Task: estimate the r2SCAN+rVV10 result for the reaction Si-N + NH3 → Si-NH2 + H-N of one molecule with one Si-N bond in amorphous Si4O5N2 (at one 1.71 Å bond picked as typical, with the attacked Si bonded to 4 N, and the leaving N to 3 Si at angles of 113° and 129° to the bond) (remark: barely checked against measurements; a learned potential made the glass; other bonds change too; probably about 0.2 eV too low, to judge by coupled cluster on molecules; the attacked bond doesn't fully break).
Answer: transition-state energy relative to the gas-phase molecule and pristine glass 2.13 eV

Q: What does ωB97X-D3(BJ) give for gaseous Cu(NEt2)⁻ (doublet, anion of: (diethylamido)copper)?
A: The distance between the copper and nitrogen atoms is 1.925 Å.

Q: What does B2GP-PLYP-D3(BJ)//ωB97X-D3(BJ) give for the gas-phase electron-impact dissociative ionization HF + e⁻ → F⁺ + H + 2e⁻ (remark: not checked against measurements)?
A: The thermochemical onset at 0 K is 23.05 eV.

Task: estimate the PBEsol (partly with r2SCAN force constants) + T-matrix and Boltzmann transport result for Cl on N's site in wurtzite AlN [P63mc] (charge +2, no free-carrier scattering, averaged over directions) (remark: the same calculation in r2SCAN missed its lab check on dopants that give free carriers; the defect's scattering is probably a little low).
Answer: κph (T = 300 K, n_def = 1 × 10¹⁷ cm⁻³) 312 W m⁻¹ K⁻¹, phononic thermal conductivity at room temperature with 1 × 10¹⁸ defects per cubic centimeter 306 W m⁻¹ K⁻¹, lattice thermal conductivity κl (300 K, 1e19 defects/cm³) 263 W m⁻¹ K⁻¹, lattice thermal conductivity at room temperature for a defect concentration of 1 × 10²⁰ cm⁻³ 150 W m⁻¹ K⁻¹ and phonon thermal conductivity at room temperature and a defect density of 1 × 10²¹ cm⁻³ 61.7 W m⁻¹ K⁻¹

Task: estimate the CCSD(T)-corrected RPA+rSE//r2SCAN+rVV10 result for HF on α-cristobalite SiO2 (101) with 4.9 Si-H groups per square nanometre (coverage 0.61 per nm², intact) (remark: not checked against measurements).
Answer: E_ads (negative for stable adsorption) -0.26 eV

Task: estimate the r2SCAN result for Mn segregated to the coincidence interface between Cu(001) and TiN(001) (one solute atom per 0.83 nm², matched at 13:9 surface cells, rotated by 33.7°, TiN strained by 1.5% and 1.5%) (remark: not checked against measurements; an idealized interface, with no sites tried inside the TiN).
Answer: solute segregation energy to the free Cu fracture surface relative to a substitutional site in bulk Cu (negative if bound) -0.19 eV

Task: estimate the B3LYP-D4/C-PCM with no outer waters result for [Cu(C2H3O2)(OH)]- in aqueous media (linear, singlet, ligand bound by 1 carboxyl O; ligand, in any protonation state: acetate).
Answer: harmonic frequency of the highest-energy normal mode 3799 cm⁻¹

Q: What does DD-r2SCAN give for the O_{i}-Si_{Ga} associate in monoclinic InGaZnO4 (IGZO) [P2/m] (with its cations ordered, in its lowest form at each charge) (remark: not checked against measurements)?
A: The V_rel (q = +1, EF = VBM) is 5.4 Å3, the relaxation volume (charge state +1, electron reservoir at the CBM) is 9.0 Å3, the dE_f/dε_∥ ((001) biaxial strain, tension positive, charge state +1, EF = E_VBM) is 78 meV/% and the first derivative of the defect formation energy with respect to tensile strain, [100] uniaxial stress, q = +1, Fermi level pinned at the top of the valence band is -19 meV/%.

Q: What does PBE0-D3(BJ) give for the gas-phase reaction CH2CHCHO → CH2CHCO + H?
A: The enthalpy of reaction at 298 K is 349.8 kJ/mol and the entropy of reaction at 298 K and 1 bar is 122 J/(mol K).

Q: What does HSE06 give for an N atom (bonded to 3 Si at 1.71 to 1.73 Å; 1.7 Å from the defect's centre; 6.2 Å into the amorphous Si3N4 from the interface) at a Si dangling bond (backed by three N) (charge -1; 5.4 Å into the amorphous Si3N4 from the interface) in a stack of SiO2 on Si3N4 (model 2) (remark: one small model of the interface; the defect has rebonded away from its first site)?
A: The N IAO charge (ground state) is -1.14 e.

Task: estimate the rev-vdW-DF2//r2SCAN+rVV10 result for the reaction [C2H5O]* + HfCl4 → Cl* + [C2H5O]HfCl3 at a full inhibitor layer of ethanol (bound by EtOH + OH* → C2H5O* + H2O; 4.7 per nm²) on amorphous Ta2O5 with 4.7 OH per 100 Å² of surface (1.27 nm² cell) (remark: not checked against measurements; in the adsorbed product the ligand only bridges to the surface; one patch of a glass that a learned potential made; the slab has a lower form).
Answer: ΔEr for forming the adsorbed products from the non-interacting reactants -0.97 eV

Q: What does HSE06 give for Co on Ga's site in beta-Ga2O3 [C2/m] (charge +1, spin 1/2, on the Ga site with 6 O at a mean 2.00 Å, about Cs symmetry, nucleus: O with 1 Co at 1.84 Å and 2 Ga at 1.88 Å, 1.84 Å from the atom with the most spin)?
A: The isotropic ¹⁷O HFCC is -8.59 MHz, the anisotropic part b of the ¹⁷O hyperfine interaction (A∥ = a_iso + 2b) is -16.9 MHz, the ¹⁷O quadrupolar coupling constant CQ is 6.37 MHz, the η_EFG is 0.83, the net unpaired spin inside the atomic Voronoi polyhedron is 0.064 electrons and the local s-channel spin population (PAW-sphere projection) is 0.001 electrons.

Q: What does a collision-limit estimate on ωB97M(2)//PBE0-D3(BJ) give for the gas-phase reaction [Al(NEtMe)3]2 → 2 Al(NEtMe)3 (remark: not checked against measurements)?
A: The upper bound on log10(k∞/s⁻¹) at 200 °C is 0.1, the upper bound on log10(k∞/s⁻¹) at 300 °C is 3.9 and the upper bound on log10(k∞/s⁻¹) at 400 °C is 6.6.

Task: estimate the transition-state theory on CCSD(T)//PBE0-D3(BJ) result for the gas-phase reaction InI3 + H2S → InI2(SH) + HI (remark: not checked against measurements; the saddle lies below the separated products; the barrier from the reactants' complex may be much higher).
Answer: common logarithm of the pseudo-unimolecular rate constant in s⁻¹ at 200 °C with the co-reactant at 100 Pa -1.3, common logarithm of the pseudo-unimolecular rate constant in s⁻¹ at 300 °C with the co-reactant at 100 Pa -0.6 and common logarithm of the pseudo-unimolecular rate constant in s⁻¹ at 400 °C with the co-reactant at 100 Pa -0.1

Task: estimate the r2SCAN result for HfO2 (polar orthorhombic Pca2₁) doped with Ca on 3.12% of the cation sublattice and charge-balanced by vacancies on 1.56% of O sites ((111) film at +1% biaxial strain, one quasi-random Hf31CaO63 cell, single domain, axis 1 the long one and 3 along the polarization as counted from fluorite) (remark: not checked against measurements).
Answer: effective piezoelectric coefficient d33,f of a clamped film along the film normal -1.65 pm/V

Q: What does harmonic transition-state theory on RPBE//rev-vdW-DF2 give for CH3C(CH)NC* → CH3CCH* + CN* on Ni/Si-terminated NiSi(111)?
A: The log10(k_rev/s⁻¹) at 300 °C, per site at unit coverages is -2.1.

Q: What does ωB97X-D3(BJ) give for gaseous CaO⁻ (doublet, anion of: calcium monoxide)?
A: The distance between the calcium and oxygen atoms is 1.875 Å.

Task: estimate the detailed balance with unit sticking on optB88-vdW//rev-vdW-DF2 result for SiBr2 adsorbate on Mo3Si(110), Si-terminated (remark: the same calculation in rev-vdW-DF2 missed its lab check on binding energies; some starts fell apart, so it may be short-lived).
Answer: log10 k_des(200 °C) in s⁻¹ -8.1, log10 k_des(300 °C) in s⁻¹ -3.7 and log10 k_des(400 °C) in s⁻¹ -0.7

Q: What does scalar-relativistic MP2 give for an isolated neutral K–Nb atom pair (lowest electronic state found, relative to the separate atoms) (remark: not checked against measurements)?
A: The E_int at R = 0.8 Å is 317.4 eV, the E_int at R = 0.9 Å is 198.7 eV, the E_int at R = 1 Å is 128.3 eV, the E_int at R = 1.1 Å is 85.59 eV, the E_int at R = 1.2 Å is 57.17 eV and the E_int at R = 1.3 Å is 38.52 eV.

Task: estimate the optB88-vdW//rev-vdW-DF2 result for the surface reaction CH3CH(CH3)OH_ads → CH3CH(CH2)OH_ads + H_ads on single-crystal Mo(110) (remark: the same calculation in rev-vdW-DF2 missed its lab check).
Answer: forward activation barrier from the adsorbed reactant 0.77 eV and apparent activation energy relative to the gas-phase reactant -0.31 eV

Q: What does ωB97M-V//ωB97X-D3(BJ) give for the gas-phase ion-pair formation e⁻ + SnH3(NHMe) → SnH3⁻ + NHMe⁺ (rearranged) + e⁻ (remark: not checked against measurements)?
A: The thermochemical onset at 0 K is 6.87 eV.

Task: estimate the optB88-vdW//r2SCAN+rVV10 result for the reaction O-H* + HfCl4 → O-HfCl3* + HCl at a full inhibitor layer of acetylacetone (enol) (bound by Hacac + OH* → C5H7O2* + H2O; 3.0 per nm²) on m-ZrO2(-111) hydroxylated with 4.5 bridging OH nm⁻² (1.33 nm² cell) (remark: not checked against measurements).
Answer: reaction energy between isolated reactants and isolated products -0.80 eV

Task: estimate the PBE0-D3(BJ) result for the gas-phase reaction Sn(hmds)2 + HF → SnF(hmds) + SiMe3(NHSiMe3) (hmds: bis(trimethylsilyl)amido) (remark: not checked against measurements; the reactants first form a complex; the barrier from the reactants' complex may be much higher).
Answer: one-step activation enthalpy at 298 K relative to the separated reactants -34.7 kJ/mol and entropy change from separated reactants to the transition state of one step (298 K, 1 bar) -146 J/(mol K)

Task: estimate the r2SCAN result for C_{Al} in zinc-blende aluminum phosphide (charge +1).
Answer: nearest-neighbor C–P distance (4 P atoms) 1.99 Å and radial force constant kr between C and each of its 4 nearest P neighbours 4.1 eV/Å²

Task: estimate the harmonic transition-state theory on r2SCAN+rVV10//rev-vdW-DF2 result for Al(N(CH3)2)2(Cp)* → Al(N(CH3)2)2* + (Cp)* on the Al/Ni-terminated NiAl(110) surface (remark: the same calculation in rev-vdW-DF2 missed its lab check on barriers).
Answer: log10 of the rate constant of the forward reaction in s⁻¹ at 200 °C 5.6, log10 of the rate constant of the forward reaction in s⁻¹ at 300 °C 7.0, log10 of the rate constant of the forward reaction in s⁻¹ at 400 °C 8.0, log10(k_rev/s⁻¹) at 300 °C, per site at unit coverages 3.7 and log10 of the reactive uptake coefficient per gas-surface collision at T = 300 °C 0.0

Task: estimate the rev-vdW-DF2 result for Ru(tmm)(CO) adsorbed on Al-terminated RuAl(100) (tmm: trimethylenemethane).
Answer: total net Bader charge summed over the adsorbate atoms -2.11 e, ΔΦ upon adsorption (1 adsorbate per 1.07 nm²) 0.41 eV and wavenumber of the stiffest harmonic adsorbate mode 3136 cm⁻¹

Q: What does PBEsol on r2SCAN geometries give for the ISF on (111) in a chemically disordered fcc Al0.833Ag0.167 alloy (without segregation) (remark: the same calculation in r2SCAN missed its lab check)?
A: The fault energy is 173 mJ/m².

Task: estimate the HSE06 result for an O atom (bonded to 3 Si at 1.76 to 1.84 Å; 2.8 Å from the defect's centre; 2.9 Å into the amorphous SiO2 from the interface at the Ga face (0001) of GaN) at an O vacancy (charge +2; 4.4 Å into the amorphous SiO2 from the interface at the Ga face (0001) of GaN) in a stack of SiO2 on the polar faces of GaN (remark: one small model of the interface; includes a wider rearrangement of the stack; atoms move off their sites; the defect has rebonded away from its first site).
Answer: O IAO charge (ground state) -0.83 e

Task: estimate the HSE06 result for the In_{Si}-Ga_{Si} associate in silicon-I (in its lowest form at each charge).
Answer: lowest eigenvalue of the elastic dipole tensor in charge state 0 (positive for lattice expansion) 1.1 eV, intermediate principal elastic dipole component, charge 0 (sign convention: positive = expansive) 14.3 eV and maximum eigenvalue of the elastic dipole tensor Pij for q = 0 (positive = expansive) 14.3 eV

Q: What does r2SCAN give for Ti_{i} in cubic yttrium oxide (remark: this charge state isn't settled; may be far off, from a poor partition)?
A: The net atomic charge of Ti from Bader analysis, defect charge state -1 is 1.11 e, the net atomic charge of Ti from Bader analysis, defect charge state -2 is 1.10 e and the net atomic charge of Ti from Bader analysis, defect charge state -3 is 1.12 e.

Q: What does r2SCAN + a Boltzmann size-effect model give for cubic Li2PdIn [F-43m] (averaged over orientations, single crystal with fully diffuse surfaces) (remark: not checked against measurements; its bulk resistivity comes from a calculation that missed its lab check)?
A: The resistivity at 295 K for a film thickness of 5 nm is 16.7 uOhm cm, the resistivity at 295 K for a film thickness of 10 nm is 12.6 uOhm cm, the resistivity at 295 K for a film thickness of 20 nm is 10.4 uOhm cm and the resistivity at 295 K for a film thickness of 50 nm is 9.07 uOhm cm.

Q: What does r2SCAN+SOC give for orthorhombic TaRuP [Pnma] (r2SCAN structure, axes b < a < c)?
A: The ⟨vF⟩ is 3.24 ×10⁵ m/s.